[r²SCAN on r²SCAN+rVV10 geometries] free-standing (101) slab of tetragonal (P42/nmc) Hf₀.₅Zr₀.₅O₂ with 6 cation layers, indexed on a 3.6 × 3.6 × 5.2 Å cell, Hf and Zr in alternate planes, with 2 H2O taken up on each face, doped with 1 Si for Hf per 45 Å² cell, dopants in the second cation layer at the face with the higher vacuum level before doping (remark: not checked against measurements): energy to dissolve Si, consuming low cristobalite and producing monoclinic HfO₂ = 0.564 eV per Si